Simulation summary

According to PBEsol, an uncharged 180° domain wall in an SnS-type monolayer of Ge2STe (Ge and S above, Ge and Te below) (started on a row with a lower metal, two walls per 6 cells) (remark: not checked against measurements; the wall may be at a saddle, and functionals differ widely) has a domain-wall energy per unit length (negative when stripes are favoured) of 49.07 meV/Å and a ratio of the peak polar displacement between domain walls to that of the monodomain layer of 0.88.